| Formula | Space group | System | Functional | Remark | Result |
|---|---|---|---|---|---|
| HfNb<sub>2</sub>CN<sub>2</sub> | P3m1 | under biaxial strain of +2% in the (11-20) plane, other dimensions fixed | DFT-PBE | - | average DOS within approximately ±0.2 eV of the Fermi level 0.448 states/eV per atom |
| ScGe2InTe5 | P3m1 | - | DFT-r2SCAN | doubtful | average DOS within approximately ±0.2 eV of the Fermi level 0.091 states/eV per atom |
| ZrTiSi2 | P21/m | +1% biaxial strain in the (010) plane, other dimensions held | DFT-PBE | - | average DOS within approximately ±0.2 eV of the Fermi level 0.327 states/eV per atom; energy relative to the unstrained structure 3.198 meV atom⁻¹; average in-plane normal stress (+ tensile, − compressive) 3.171 GPa |
| HfTi3Si4 | Pm | - | DFT (LDA) | - | average DOS within approximately ±0.2 eV of the Fermi level 0.281 states/eV per atom |
| NbSi<sub>4</sub>C<sub>3</sub>Ge<sub>2</sub> | P3m1 | under an applied pressure of 9 GPa | DFT-PBEsol | - | average DOS within approximately ±0.2 eV of the Fermi level 0.360 states/eV per atom |
| PbAl<sub>2</sub>SnO<sub>6</sub> | P-3m1 | - | DFT (LDA) | - | average DOS within approximately ±0.2 eV of the Fermi level 0.106 states/eV per atom |
| BaCaNb2O6 | Amm2 | - | AM05 | - | average DOS within approximately ±0.2 eV of the Fermi level 0.256 states/eV per atom |
| W<sub>6</sub>Mo | Fmmm | biaxial ε<sub>∥</sub> = +1%, (010) plane | DFT-PBE | - | average DOS within approximately ±0.2 eV of the Fermi level 0.498 states/eV per atom; energy relative to the unstrained structure 5.083 meV atom⁻¹; average in-plane normal stress (+ tensile, − compressive) 4.901 GPa |
| ordered W<sub>0.5</sub>Mo<sub>0.5</sub> | R-3m | - | WC | - | average DOS within approximately ±0.2 eV of the Fermi level 0.765 states/eV per atom; average v<sub>F</sub> 6.800 10⁵ m/s |
| hexagonal close-packed ruthenium | - | biaxial ε<sub>∥</sub> = -1.6%, (10-10) plane | revPBE | - | average DOS within approximately ±0.2 eV of the Fermi level 0.790 states/eV per atom; average v<sub>F</sub> 6.832 10⁵ m/s |
| BaFe<sub>2</sub>P<sub>2</sub>Br<sub>2</sub> | C2/m | - | DFT-r2SCAN | doubtful | average DOS within approximately ±0.2 eV of the Fermi level 0.660 states/eV per atom; degree of spin polarisation around E<sub>F</sub> -33.94 % |
| Sr<sub>2</sub>LaTaAs<sub>4</sub> | C2/m | +1% axial strain along [010] at fixed cross-section | DFT-r2SCAN | - | average DOS within approximately ±0.2 eV of the Fermi level 0.152 states/eV per atom |